Crystal, Symmetry, expt., Functional, Largest atom-resolved magnetic moment [Bohr magnetons], Volume magnetization μ_0M [T], Energetic preference for ferromagnetism over the lowest-lying alternative ordering [meV per magnetic atom]
lithium manganese(II) phosphate, "I-4, No. 82", "LiMnPO4 (olivine, Pnma): ordered moment 5.2 μB (for Mn, neutron diffraction)", r2SCAN+U, 4.13, 0.00, -4